DFT results

[HSE06] CaBi2Se4 (P2/m): calculated least direct gap = 1.59 eV, density = 6.17 g/cm³, energy above competing phases = 56 meV/atom
[HSE06] BeGeAsP (Cc): calculated least direct gap = 1.71 eV, calculated band gap with spin-orbit coupling = 1.31 eV, density = 4.21 g/cm³, energy above competing phases = 4 meV/atom
[HSE06] Ca2GaSbN4 (P21), no spin: calculated least direct gap = 2.56 eV, density = 4.76 g/cm³
[HSE06] Cd2Mn3O8 (C2/m): calculated least direct gap = 3.28 eV
[HSE06] Ba3B2N4 (P2_12_12_1): calculated least direct gap = 3.77 eV, calculated band gap with spin-orbit coupling = 3.58 eV, density = 4.69 g/cm³, energy above competing phases = -122 meV/atom
[HSE06] CsSbF6 (R-3): calculated least direct gap = 7.92 eV
[HSE06] BiInO4 (P2/c): calculated least direct gap = 1.28 eV, calculated band gap with spin-orbit coupling = 1.31 eV, density = 8.30 g/cm³
[r2SCAN] PbBi8Ge5O24 (I-4): calculated least direct gap = 2.46 eV, calculated band gap with spin-orbit coupling = 2.41 eV